Calculated properties

| Compound | Space group | System | Method | Remark | Result |
|---|---|---|---|---|---|
| W$_{3}$MoSe$_{8}$ | P-6m2 | ε$_{biax}$ = +2.4% in the (0001) plane, all other strains zero | r²SCAN+rVV10 | - | energy relative to the unstrained cell 17.16 meV/atom; mean in-plane stress, positive in tension 5.289 GPa |
| SnSTe | I2$_{1}$2$_{1}$2$_{1}$ | uniaxially strained by -3% along [100], zero transverse strain | PBEsol+D3 | doubtful: it relaxed to a cell whose proportions differ from the given one's by over 8% | energy relative to the unstrained cell 4.198 meV/atom; uniaxial stress, positive in tension -1.443 GPa |
| Na$_{2}$PbCdCl$_{6}$ | R3 | uniaxial [1-100] strain of +0.5% | SevenNet-l3i5 (machine-learned potential) | - | energy relative to the unstrained cell 0.045 meV/atom; uniaxial stress, positive in tension 0.102 GPa |
| CuAgHgSnS$_{4}$ | I-4 | +2.25% biaxial strain parallel to (001) | DFT-LDA | - | energy relative to the unstrained cell 4.094 meV/atom; mean in-plane stress, positive in tension 1.339 GPa |
| MgVO$_{3}$ | Cmcm | uniaxially strained by -3% along [001], zero transverse strain | PET-OMat-S+D3(BJ) (machine-learned potential) | - | energy relative to the unstrained cell 9.611 meV/atom; uniaxial stress, positive in tension -7.346 GPa |
| AgC$_{2}$N$_{3}$ | Pnma | uniaxial [001] strain of -1% | GGA-PBEsol | - | energy relative to the unstrained cell 0.037 meV/atom; uniaxial stress, positive in tension -0.079 GPa |
| Zn2TeSe | Cm | +2.4% biaxial strain in the (001) plane, other dimensions held | r²SCAN | - | energy relative to the unstrained cell 6.083 meV/atom; mean in-plane stress, positive in tension 1.347 GPa |
| CdIn$_{2}$SiO$_{6}$ | R3 | +0.75% biaxial strain parallel to (0001) | PET-OMAD-S (machine-learned potential) | - | energy relative to the unstrained cell 1.326 meV/atom; mean in-plane stress, positive in tension 2.409 GPa |
| Al$_{2}$PAs | P3m1 | uniaxially strained by +3% along [0001], zero transverse strain | GFN1-xTB (tight binding) | - | energy relative to the unstrained cell 7.840 meV/atom; uniaxial stress, positive in tension 3.792 GPa |
| AgHg$_{2}$GaTe$_{4}$ | I-42m | -2.4% biaxial strain parallel to (001) | GGA-PBEsol | - | energy relative to the unstrained cell 5.226 meV/atom; mean in-plane stress, positive in tension -1.120 GPa |
| 6H-SiC | - | +3% biaxial strain parallel to (11-20) | r²SCAN+D3(BJ) | - | energy relative to the unstrained cell 32.17 meV/atom; mean in-plane stress, positive in tension 16.04 GPa |
| wurtzite BP | P63mc | -0.8% uniaxial strain along [11-20] | GGA-PBEsol | - | energy relative to the unstrained cell 0.955 meV/atom; uniaxial stress, positive in tension -3.282 GPa |